When Ta₄Nb₅ (space group P3̄m1) is calculated with PET-OMat-S (machine-learned potential) (remark: without LO-TO splitting), the maximum zone-center phonon frequency (no LO-TO splitting) is 186 cm-1.
When the (110) surface plane of D03 Fe₃Ge (film thickness 8.0 Å) is calculated with DFT (r2SCAN), the magnetic moment is 1.87 Bohr magnetons per atom.
When the (100) surface plane of CaAu₂GaAl (space group I4̄m2) (film thickness 4.1 Å) is calculated with AM05, the vacuum work function is 3.41 eV.
We ran DFT (LDA) on Zr₆Ru₂Li₃Zn (space group I4mm) (remark: doubtful: it includes the strain energy of another functional's geometry) and found that its ΔE_mix vs. P4/mmm Zr₃RuZn₂ and P4/mmm Zr₃RuLi₂ is -17.95 meV atom⁻¹.
When the (11-20) surface of Co4Pd (space group R-3m) (5.1 Å film) is calculated with DFT-PBEsol, the electronic DOS in a window of about ±0.2 eV centered on the Fermi energy is 1.030 states/eV per atom and the largest atomic spin magnetic moment is 1.944 Bohr magnetons.
We ran hybrid DFT (HSE06) on the (100) surface plane of ordered CdS₀.₂Te₀.₈ (space group Imm2) (film thickness 4.5 Å) and found that its computed E_g is 2.81 eV.
We ran DFT (r2SCAN) on the (112̄0) surface plane of InAuCuBi (space group P3m1) (film thickness 4.3 Å) and found that its E_surf is 0.67 J/m2.
We ran r2SCAN+SOC on a neutral Zn-on-In antisite in Au2Zn2In (space group I4/mmm) (25-atom cell, from the pure elements) (remark: doubtful: it includes the strain energy of another functional's geometry) and found that its defect formation energy is 0.47 eV.
We ran DFT-PBEsol on the (100) surface plane of ThCuAsO (space group P4/nmm) (film thickness 3.9 Å) and found that its E_surf is 1.25 J/m2.
We ran DFT (r2SCAN) on neutral Va_{Cu} (13-fold site) in Hf₅Cu₃ (space group P4/mmm) (32-atom supercell) and found that its electronic DOS in a window of about ±0.4 eV centered on the Fermi energy is 0.749 states/eV per atom.
We ran MACE-MPA-0 (machine-learned potential) on Pd substituting for Ni (site 3 of 3) in LaY2Ni9 (space group C2/m) (1 in 27) and found that its substitution energy E_sub is -0.44 eV.
We ran DFT (r2SCAN) on Ge_{Ir} in A15 V₃Ir (space group Pm3̄n) (1 out of 8) and found that its electronic DOS in a window of about ±0.4 eV centered on the Fermi energy is 0.773 states/eV per atom.
We ran DSH on neutral Al_{Se} (site 2 of 2) in CaAl₂Se₄ (space group Cccm) (28-atom supercell) (remark: doubtful) and found that its computed width of the largest electronic gap close to E_F is 1.704 eV.
When a neutral Bi vacancy (5-fold site) in a sheet of Bi2Te3 (30-atom cell, Bi-rich) is calculated with DFT (r2SCAN), the defect formation energy is 1.94 eV.
We ran hybrid DFT (HSE06) on Se_{Si} (site 2 of 2) in alpha-SrSiO₃ (space group C2/c) (1 out of 6) and found that its substitution energy E_sub is 8.52 eV.
We ran HSE12s on a nanosheet of InGa₅TeSe₅ (space group Cm) (1-layer) (remark: doubtful) and found that its CBM depth below vacuum is 3.57 eV.